- Sn4GeSiC2 (No. 6): HSE06 (remark: doubtful: it includes the strain energy of another functional's geometry) enthalpy of formation 0.7 eV per atom
- W7Ni6 (No. 166): r2SCAN enthalpy of formation 0.0 eV per atom
- LiZrCu4 (No. 216): MS0 enthalpy of formation -0.2 eV per atom
- TaAsO5 (No. 85): SevenNet-l3i5+D3(BJ) (machine-learned potential) enthalpy of formation -2.0 eV per atom